{"formula": "low-density amorphous InGaZnO₄ (4.75 g/cm³)", "case": "Ga atom (bonded to 4 O; 3.73 Å from the defect) at interstitial H (charge -1; as a hydroxyl; nearest metals Ga at 2.4 Å, Ga at 2.5 Å, Zn at 2.5 Å, Zn at 3.2 Å and In at 3.4 Å)", "xc": "HSE06 on r2SCAN geometries", "remark": "such values missed their lab check; a learned potential made the glass; metals trap two of the electrons, and in HSE06 such forms are almost never as stable as charge +1; includes a lasting rearrangement of the glass", "quadrupole coupling C_Q of ⁷¹Ga [MHz]": 18.6}